DFT results

Meep, on r2SCAN with the gap of HSE06 run on bismuth scandate (Pnma) finished: flat-lens zone efficiency η under 365 nm illumination = 87 %
Meep, on r2SCAN with the gap of HSE06 run on Ca2Bi2TiTa2O12 (P1) finished: flat-lens zone efficiency η under 365 nm illumination = 77 %